Simulation summary

Within hybrid DFT (HSE06), LuO2(0 1 0) (C2/m, monoclinic) (7.1 Å thick layer) is found to have a calculated smallest direct gap of 3.878 eV. Within PET-MAD-S 1.6 (machine-learned potential), Pd2GaS3 (Cm, monoclinic) is found to have an energy of formation of -0.52 eV per atom. A neutral native phosphorus interstitial in InGaAlP3 (P1, triclinic) (24-atom supercell) was studied in HSE12s (remark: doubtful), where its net spin moment of the cell equals 0.500 μB and its largest spin moment on one atom equals 0.104 μB. Within hybrid DFT (HSE06), arsenic replacing germanium (site 4 of 4) in Si5CGe4 (P1, triclinic) (1 of 12 replaced) is found to have a substitution energy of 0.54 eV. Within hybrid DFT (HSE06), a neutral tantalum-on-lithium antisite defect in LiSr3TaO6 (R-3c, rhombohedral) (supercell size: 44 atoms, reference: pure elements) (remark: doubtful: it includes the strain energy of another functional's geometry) is found to have a defect formation energy of 4.04 eV. AuInSn (F-43m, cubic) was studied in SG4 (remark: doubtful), where its density of states within about 0.4 eV of the Fermi level equals 0.335 states/eV per atom. P substituting for As (site 4 of 7) in Ga4Al3As7 (Imm2) (1 in 14) was studied in HISS, where its calculated widest gap near the Fermi level equals 2.266 eV and its calculated gap between filled and empty levels equals 2.266 eV. TiTaW2(1 1 0) (F-43m, cubic) (9.0 Å thick layer) was studied in HSE12s+SOC, where its density of states within about 0.2 eV of the Fermi level equals 1.020 states/eV per atom.